Simulation summary

At the RPBE ΔSCF on r2SCAN+rVV10 geometries level, a Si atom (bonded to 2 Cl, and to 3 Cu of the surface) of intact adsorbed SiCl2 on clean Cu(111) surface (adsorbed at an areal density of 1.14/nm²) (remark: not checked against measurements; at best metastable, as a reacted form is lower) shows a core-level Si 2p3/2 binding-energy shift (relative to Si bonded to 2 Cl in gaseous SiCl2, after adding the adsorbate-free surface's work function) of -4.06 eV.
At the ωB97X-D3(BJ) level, gas-phase silyl group transfer between Si(OCH$_{3}$)$_{4}$ and Si$_{2}$H$_{6}$ producing CH$_{3}$OSi(OCH$_{3}$)(SiH$_{3}$)OCH$_{3}$ and SiH$_{3}$OCH$_{3}$ shows a Si-Si distance (new bond in the first product) of 2.33 Å, a Si-Si Mayer bond order (new bond in the first product) of 0.94, a Hirshfeld charge on the Si at the reaction site in the first product of 0.42 e, a Si-O distance (new bond in the second product) of 1.65 Å, a Si-O Mayer bond order (new bond in the second product) of 1.13 and a Hirshfeld charge on the Si in the second product of 0.38 e.